DFT results

ZnBeTe2 (P-4m2) | r2SCAN+rVV10 | bulk/shear modulus ratio: 1.75 | longitudinal acoustic velocity: 4.28 km/s | vt: 2.43 km/s | average sound velocity: 2.71 km/s | θD: 275 K | amorphous limit of the lattice thermal conductivity: 0.59 W m⁻¹ K⁻¹